Calculated properties

Y₁₁In₆Si₄ (I4/mmm) by DFT (r2SCAN) => elastic stiffness C11 135 GPa, elastic stiffness C12 45.1 GPa, elastic stiffness C13 36.6 GPa, elastic stiffness C33 124 GPa, elastic stiffness C44 40.7 GPa, elastic stiffness C66 50.8 GPa
Ti₂CuGa (P4/mmm) by DFT (r2SCAN) => titanium 3d density of states at the Fermi energy per eV per titanium atom 0.95, copper 3d density of states at the Fermi energy per eV per copper atom 0.15, gallium 4s density of states at the Fermi energy per eV per gallium atom 0.018, gallium 4p density of states at the Fermi energy per eV per gallium atom 0.17
NiCr₃(PO₄)₄ (Pm) by r²SCAN+U => m_e* along b 2.8 m0, m_e* along [101] 14 m0
Na3LiMo2O6 (P-1) by r²SCAN+U => electron effective mass 3.90 m0
Ba₂Mg₃In₄Ga (P-4m2) by DFT (r2SCAN) => unscreened Drude ħω_p 4.24 eV, smallest principal Drude plasma energy ħω_p 2.49 eV, lowest plasmon frequency 10.49 eV, localised surface plasmon Q factor (−ε_1/ε_2) for 633 nm light 0.13, absorptance averaged over the solar spectrum in the opaque limit 40 %, visible light transmission (VLT) through a 10 nm film 23 %
CaPt4Sb2 (P42/mnm) by DFT (r2SCAN) => lightness (L*) 77, CIELAB a* -2, colour coordinate b* 6, CIELAB chroma C* 7
RuRh₂Pt₆ (C2/m) by DFT (r2SCAN) => electronic density of states N(E_F) with SO coupling 1.48 per eV per atom, SOC-corrected cohesive energy 5.27 eV atom⁻¹
CaSe2O5 (Pbca) by DFT (r2SCAN) => shortest Se–O bond length 1.66 angstrom, shortest Ca–O bond length 2.35 angstrom
NaSr₃Br₇ (Cmcm) by r²SCAN+rVV10 => electron effective mass 0.37 m0
K3ErY2O6 (C2/m) by DFT (r2SCAN) => electron DOS effective mass 1.5 m0, N_c at 300 K 4.7e+19 cm^-3, ΔE to next CB 0.73 eV, effective mass (holes) 2.3 m0, hole DOS mass m_dh 4.6 m0, effective DOS N_v (T = 300 K) 2.5e+20 cm^-3
cesium trifluoromethoxide (CsCOF₃) (P2₁/c) by r²SCAN+SOC => band gap E_g including spin-orbit coupling (r2SCAN) 6.92 eV
Sr₂Ca₂SbAsO (I4mm) by r²SCAN+rVV10 shifted to the HSE06 gap => zero-frequency electronic refractive index 2.66, ε_∞ 7.09, refractive index at 589 nm 2.98, Δn (long-wavelength limit) 0.077, birefringence at 589 nm 0.033, absorption threshold for vertical transitions at α = 1 μm⁻¹ 1.63 eV
Ba₂Ca₃Pd₂ (C2/m) by DFT (r2SCAN) => barium 5p occupation number per atom 6.0, band center ε_5p − E_F of occupied Ba states -14.27 eV, palladium 4d occupation number per atom 9.7, band center ε_4d − E_F of occupied Pd states -2.86 eV
B2 DyMg by DFT (r2SCAN) => average Dy Bader charge 0.68 e, average Mg Bader charge -0.68 e
NiPt (P4/nmm) by DFT (r2SCAN) => lightness (L*) 87, CIELAB a* 1, colour coordinate b* 5, CIELAB chroma C* 5
ordered Cs₀.₅Na₀.₅FeI₄ (P-3) by r²SCAN+U+rVV10 => ratio of bulk to shear moduli (K/G) 1.95, compressional wave velocity 2.17 km s⁻¹, sound velocity v_T (shear mode) 1.20 km s⁻¹, average speed of sound 1.33 km s⁻¹, Debye characteristic temperature 115 K, minimum lattice contribution to the thermal conductivity 0.21 W m⁻¹ K⁻¹